Simulation summary

Q: What does DFT-HSE06 give for the titanium–hydrogen complex (Ti$_{\mathrm{Si}}$–H$_{\mathrm{i}}$) in 4H-silicon carbide (space group P6$_3$mc) (4H polytype, charge 0, spin 1/2, on the quasi-cubic site of Si, about Cs symmetry, nucleus: Ti with 1 H at 1.78 Å and 5 C at 1.98 to 2.55 Å, part of the defect and with the most spin) (remark: transition-metal guests' couplings missed their lab check; this charge is never the stable one; much of the isotropic part may be the PAW potential's error; the orbital term is left out, and may be large)?
A: The principal ⁴⁷Ti hyperfine value (smallest in size) is 24.0 MHz, the principal ⁴⁷Ti hyperfine value (middle in size) is 24.6 MHz, the principal ⁴⁷Ti hyperfine value (largest in size) is 62.5 MHz and the core-polarization part of the isotropic ⁴⁷Ti hyperfine coupling is 45.6 MHz.

Q: What does DFT-HSE06 give for the carbon–titanium complex (C$_{\mathrm{O}}$–Ti$_{\mathrm{Ga}}$) in monoclinic gallium(III) oxide (charge 0, spin 1/2, on the Ga site with 6 O at a mean 2.00 Å and the O site with 3 Ga at a mean 1.87 Å, about Cs symmetry, nucleus: Ti with 1 C at 1.91 Å and 5 O at 1.92 to 2.15 Å, part of the defect, 1.91 Å from the atom with the most spin) (remark: transition-metal guests' couplings missed their lab check; this charge is never the stable one; much of the isotropic part may be the PAW potential's error; the orbital term is left out, and may be large)?
A: The principal ⁴⁷Ti hyperfine value (smallest in size) is -0.23 MHz, the principal ⁴⁷Ti hyperfine value (middle in size) is 4.46 MHz, the principal ⁴⁷Ti hyperfine value (largest in size) is 10.2 MHz and the core-polarization part of the isotropic ⁴⁷Ti hyperfine coupling is 6.09 MHz.

Q: What does DFT-HSE06 give for manganese on the titanium site in anatase titania (charge 0, spin 3/2, about D2d symmetry, nucleus: Ti with 6 O at 1.91 to 1.99 Å, 3.02 Å from the atom with the most spin, mean of 4 alike) (remark: hardly checked against measurements for such a metal)?
A: The principal ⁴⁷Ti hyperfine value (smallest in size) is -0.99 MHz, the principal ⁴⁷Ti hyperfine value (middle in size) is -1.25 MHz, the principal ⁴⁷Ti hyperfine value (largest in size) is -1.85 MHz and the core-polarization part of the isotropic ⁴⁷Ti hyperfine coupling is 0.09 MHz.

Q: What does DFT-HSE06 give for the aluminum–titanium complex (Al$_{\mathrm{Zr}}$–Ti$_{\mathrm{Hf}}$) in HZO (HfZrO$_4$) (space group Pc) (polar orthorhombic phase, Hf and Zr in alternate (001) planes, charge -2, spin 1/2, about C1 symmetry, nucleus: Ti with 6 O at 2.02 to 2.20 Å, part of the defect and with the most spin) (remark: transition-metal guests' couplings missed their lab check; much of the isotropic part may be the PAW potential's error; the orbital term is left out, and may be large)?
A: The principal ⁴⁷Ti hyperfine value (smallest in size) is 20.8 MHz, the principal ⁴⁷Ti hyperfine value (middle in size) is 29.5 MHz, the principal ⁴⁷Ti hyperfine value (largest in size) is 77.9 MHz and the core-polarization part of the isotropic ⁴⁷Ti hyperfine coupling is 61.3 MHz.